bare Ru(0001) versus methylated amorphous SiO$_2$ (a model of SiOCH), with 2.8 Si-CH$_3$ and 1.4 OH per nm², initial uptake of bis(ethylcyclopentadienyl)ruthenium after the inhibitor 1-hexyne (100 Pa; a layer with a one-molecule gap in each cell wherever it stays), under 10 Pa of precursor
functional: transition-state theory on optB88-vdW//r2SCAN+rVV10 (no better than guessing on published processes)
remark: r2SCAN+rVV10 missed its lab check on sticking probabilities; first steps on ideal surfaces, not a film's selectivity; one patch of a glass that a learned potential made; the limits are for a further step that takes 1 s or no time; the slab may have a lower form; this approach missed its lab check on selectivity; uptake on Ru(0001) is rough; uptake on SiOCH may be too high
lower limit of log10 of the uptake-rate ratio Ru(0001)/SiOCH at 150 °C: -12.8
upper end of the range of log10(rate on Ru(0001) / rate on SiOCH) for uptake at 150 °C: -9.1